First-principles data

Crystal & Symmetry & Case & Theory & Remark & Result \\
\hline
TiCo2Be & Fm-3m & +2.25% biaxial strain in the (110) plane, other dimensions held & PBEsol & - & average distance from each atom to its closest neighbor 2.404 Å; shortest Co–neighbor distance in the first coordination shell 2.403 Å; maximum distance from Co to its first-shell neighbors 2.445 Å \\
HfNbC2 & P4/mmm & +4.5% biaxial strain in the (001) plane, other dimensions held & PBEsol & - & average distance from each atom to its closest neighbor 2.258 Å; shortest Hf–neighbor distance in the first coordination shell 2.258 Å; maximum distance from Hf to its first-shell neighbors 2.365 Å \\
rhombohedral Al1 C1 W2 & R$\bar{3}$m, no. 166 & with the lattice vectors of W$_2$CSi & r2SCAN & - & average distance from each atom to its closest neighbor 2.267 Å; Al-site bond length averaged over the 12 nearest neighbours 2.825 Å \\
monoclinic Ni1 Si4 Ti3 & Pm, no. 6 & ε = +1.5% along [010], all other strain components zero & LDA & - & average distance from each atom to its closest neighbor 2.422 Å; shortest Ni–neighbor distance in the first coordination shell 2.270 Å; maximum distance from Ni to its first-shell neighbors 2.859 Å \\
tetragonal Co4 Cu1 Ta2 Ti3 & P4mm, no. 99 & with the lattice vectors of Ti$_3$Ta$_2$Ru$_4$Cu & PBEsol & - & average distance from each atom to its closest neighbor 2.643 Å; mean first-shell distance at the Co site 2.769 Å \\
t-Te & - & -1% equibiaxial strain in (0001) & PBE+D3(BJ) & doubtful & average distance from each atom to its closest neighbor 2.939 Å; shortest Te–neighbor distance in the first coordination shell 2.939 Å; maximum distance from Te to its first-shell neighbors 2.939 Å \\
rhombohedral Ge2 N4 Sn1 & R3m, no. 160 & +1.2% shear deformation between [1$\bar{1}$00] and [11$\bar{2}$0] & PBEsol & - & average distance from each atom to its closest neighbor 1.979 Å; shortest N–neighbor distance in the first coordination shell 1.917 Å; maximum distance from N to its first-shell neighbors 2.140 Å \\
WMoTe4 & - & sheet & PBE & - & average distance from each atom to its closest neighbor 2.737 Å; vertical height h between the lowest and highest atoms 3.621 Å; length of lattice vector a 3.558 Å; lattice constant b 6.162 Å; Te-site bond length averaged over the 3 nearest neighbours 2.738 Å \\